Calculated properties

Within PBEsol, a thin (101)-oriented layer of Hf$_3$Si$_2$ (approx. thickness 8 Å, Ta instead of the outermost Hf) is found to have a ⟨d$_{NN}$⟩ of 2.583 Å, a geometric thickness (center to center of the outermost atoms) of 7.171 Å and a substituent–host nearest-neighbor distance in the film of 2.511 Å.
Within PBEsol, GdSr$_2$O$_4$ (010) in Pbam (15.1-Å-thick slab) is found to have a ⟨d$_{NN}$⟩ of 2.284 Å, an extent of the slab's atomic coordinates along the surface normal of 13.75 Å and a shortest interatomic contact of 2.158 Å.
Within r2SCAN, Zn$_3$Cu$_2$Au$_4$ (001) in C2/m (5.9-Å-thick slab) is found to have a ⟨d$_{NN}$⟩ of 2.640 Å, an extent of the slab's atomic coordinates along the surface normal of 3.727 Å and a shortest interatomic contact of 2.635 Å.
A (11-20) film of Ni2AgIn2 (about 9 Å thick, with Pd for the outermost Ag) was studied in PBEsol, where its ⟨d$_{NN}$⟩ equals 2.548 Å, its geometric thickness (center to center of the outermost atoms) equals 6.852 Å and its substituent–host nearest-neighbor distance in the film equals 2.540 Å.
Within r2SCAN, ordered Sr$_{0.5}$Ca$_{0.5}$Ag (110) in P4/mmm (10.6-Å-thick slab) is found to have a ⟨d$_{NN}$⟩ of 3.076 Å, an extent of the slab's atomic coordinates along the surface normal of 8.414 Å and a shortest interatomic contact of 2.999 Å.
GaMg$_2$ (10$\bar{1}$0) in R32 (4.6-Å-thick slab) was studied in PBEsol, where its ⟨d$_{NN}$⟩ equals 2.834 Å, its extent of the slab's atomic coordinates along the surface normal equals 3.643 Å and its shortest interatomic contact equals 2.759 Å.
The (10-11) surface of Mn2Te3 in P63/mcm (8.1 Å film) was studied in PBEsol, where its ⟨d$_{NN}$⟩ equals 2.617 Å, its extent of the slab's atomic coordinates along the surface normal equals 7.459 Å and its shortest interatomic contact equals 2.577 Å.
Ca$_2$BN$_2$F (001) in Pnma (5.0-Å-thick slab) was studied in r2SCAN, where its ⟨d$_{NN}$⟩ equals 1.776 Å, its extent of the slab's atomic coordinates along the surface normal equals 7.005 Å and its shortest interatomic contact equals 1.336 Å.
Within r2SCAN, AlLa$_3$Mg (001) in Cmcm (8.2-Å-thick slab) is found to have a ⟨d$_{NN}$⟩ of 3.264 Å, an extent of the slab's atomic coordinates along the surface normal of 5.975 Å and a shortest interatomic contact of 3.147 Å.
Within r2SCAN, the (10-10) surface of HfPdAs in P-62m (23.0 Å film) is found to have a ⟨d$_{NN}$⟩ of 2.582 Å, an extent of the slab's atomic coordinates along the surface normal of 21.68 Å and a shortest interatomic contact of 2.458 Å.
The (110) surface of Fe3Pt2Ni in P4/mmm (3.7 Å film) was studied in PBEsol, where its ⟨d$_{NN}$⟩ equals 2.452 Å, its extent of the slab's atomic coordinates along the surface normal equals 1.895 Å and its shortest interatomic contact equals 2.339 Å.
Within r2SCAN, the (010) surface of Rb2Cu2ZrS4 in C2/m (5.7 Å film) is found to have a ⟨d$_{NN}$⟩ of 2.476 Å, an extent of the slab's atomic coordinates along the surface normal of 6.829 Å and a shortest interatomic contact of 2.177 Å.